{"formula": "SbSc₃Se₂", "sg": "No. 15", "case": "(133̄) facet, top layer SbSc3Se2, then SbSc3Se2", "xc": "DFT (r2SCAN)", "outer atoms move out from slab middle (Sc) [Å]": -0.28, "outer atoms move out from slab middle (Se) [Å]": 0.03, "outer atoms move out from slab middle (Sb) [Å]": 0.36}
{"formula": "MgO₈V₄", "sg": "No. 5", "case": "(001) facet, top layer V₂O₂, then O", "xc": "r2SCAN+U", "outer atoms move out from slab middle (V) [Å]": -0.18, "outer atoms move out from slab middle (O) [Å]": -0.05}
{"formula": "V4GaAlN2", "sg": "P-6m2", "case": "(0001) surface, ending in half a plane of Ga over V", "xc": "DFT (r2SCAN)", "outer atoms move out from slab middle (Ga) [Å]": -0.10}
{"formula": "C10H12Br4N2Pb", "sg": "C2/m", "case": "(010) surface, ending in 2 H over 2 C, C2H2, 2 C and N2H2Br2", "xc": "r2SCAN+rVV10", "outer atoms move out from slab middle (H) [Å]": -0.09}
{"formula": "CdI2-type Cl₂Ti", "sg": "No. 164", "case": "(112̄1) facet, top layer Cl, then Ti", "xc": "r2SCAN+U+rVV10", "outer atoms move out from slab middle (Cl) [Å]": 0.06}
{"formula": "Al₂B₃HO₈", "sg": "No. 62", "case": "(011) facet, top layer Al, then H", "xc": "DFT (r2SCAN)", "outer atoms move out from slab middle (Al) [Å]": -1.11}
{"formula": "As2SeS2", "sg": "P21/c", "case": "(101) surface, ending in half a plane of As2S2 over AsSeS", "xc": "r2SCAN+rVV10", "outer atoms move out from slab middle (S) [Å]": 0.24, "outer atoms move out from slab middle (As) [Å]": 0.00}
{"formula": "langasite-type Ba₃O₁₄P₂TeZn₃", "case": "(101̄0) facet, top layer O, then Ba", "xc": "DFT (r2SCAN)", "outer atoms move out from slab middle (O) [Å]": -0.06}
{"formula": "Gd2ZnO4", "sg": "C2/m", "case": "(100) surface, ending in O over O and Gd", "xc": "DFT (r2SCAN)", "outer atoms move out from slab middle (O) [Å]": -0.13}
{"formula": "CaIr2O6", "sg": "Pnma", "case": "(100) surface, ending in 2 O over O", "xc": "DFT (r2SCAN)", "outer atoms move out from slab middle (O) [Å]": 0.91}
{"formula": "CsF₂NO₄S₂", "sg": "No. 14", "case": "(001) facet, top layer F, then O", "xc": "DFT (r2SCAN)", "outer atoms move out from slab middle (F) [Å]": -0.09}
{"formula": "Ba₂In₅P₅", "sg": "No. 62", "case": "(100) facet, top layer Ba, then Ba and P", "xc": "r2SCAN+rVV10", "outer atoms move out from slab middle (Ba) [Å]": -0.31}
{"formula": "Ni₂Pt₃Zn", "sg": "No. 123", "case": "(103) facet, top layer Ni₂Pt₃Zn, then Ni₂Pt₃Zn", "xc": "DFT (r2SCAN)", "outer atoms move out from slab middle (Pt) [Å]": -0.03, "outer atoms move out from slab middle (Ni) [Å]": -0.06, "outer atoms move out from slab middle (Zn) [Å]": 0.14}
{"formula": "BiMoO₈PRb₂", "sg": "No. 73", "case": "(011) facet, top layer Rb, then BiO", "xc": "DFT (r2SCAN)", "outer atoms move out from slab middle (Rb) [Å]": -0.40}
{"formula": "CuLu₃O₆", "sg": "No. 2", "case": "(11̄0) facet, top layer O, then O and O", "xc": "DFT (r2SCAN)", "outer atoms move out from slab middle (O) [Å]": -0.01}
{"formula": "Ru₃Sn₇", "sg": "No. 229", "case": "(100) facet, top layer half a plane of Sn, then RuSn₄", "xc": "DFT (r2SCAN)", "outer atoms move out from slab middle (Sn) [Å]": -0.01}
{"formula": "CaCo2Si2", "sg": "I4/mmm", "case": "(103) surface, ending in Co over Si", "xc": "DFT (r2SCAN)", "outer atoms move out from slab middle (Co) [Å]": -0.24}
{"formula": "RuSbS", "sg": "P21/c", "case": "(100) surface, ending in Sb over Ru", "xc": "DFT (r2SCAN)", "outer atoms move out from slab middle (Sb) [Å]": -0.01}
{"formula": "CaAuZnSi2", "sg": "I-4m2", "case": "(001) surface, ending in half a plane of AuZn over Si", "xc": "DFT (r2SCAN)", "outer atoms move out from slab middle (Au) [Å]": -0.58, "outer atoms move out from slab middle (Zn) [Å]": -0.60}
{"formula": "B1 PbTe", "case": "(100) facet, top layer PbTe, then PbTe", "xc": "r2SCAN+rVV10", "outer atoms move out from slab middle (Pb) [Å]": -0.20, "outer atoms move out from slab middle (Te) [Å]": -0.01}
{"formula": "C₃N₂Zr₆", "sg": "No. 12", "case": "(131) facet, top layer C3N2Zr6, then C3N2Zr6", "xc": "DFT (r2SCAN)", "outer atoms move out from slab middle (Zr) [Å]": -0.08, "outer atoms move out from slab middle (C) [Å]": -0.01, "outer atoms move out from slab middle (N) [Å]": 0.02}
{"formula": "MgPPt₅", "sg": "No. 123", "case": "(100) facet, top layer half a plane of MgPt₂, then Pt₃P", "xc": "DFT (r2SCAN)", "outer atoms move out from slab middle (Mg) [Å]": -0.20, "outer atoms move out from slab middle (Pt) [Å]": -0.17}
{"formula": "Pd₃Te₂", "sg": "No. 63", "case": "(001) facet, top layer half a plane of Te, then Pd", "xc": "DFT (r2SCAN)", "outer atoms move out from slab middle (Te) [Å]": -0.08}
{"formula": "X2-Lu₂O₅Si", "sg": "No. 15", "case": "(001) facet, top layer Lu, then O", "xc": "DFT (r2SCAN)", "outer atoms move out from slab middle (Lu) [Å]": -0.43}